DFT results

isolated neutral Ge–Sb atom pair, spin-polarized (unrestricted), lowest state found by scalar-relativistic r2SCAN -> net number of unpaired spins at a separation of 1.4 Å 1, net number of unpaired spins at a separation of 1.5 Å 1, net number of unpaired spins at a separation of 1.6 Å 1, net number of unpaired spins at a separation of 1.8 Å 1, net number of unpaired spins at a separation of 2 Å 1, net number of unpaired spins at a separation of 2.2 Å 1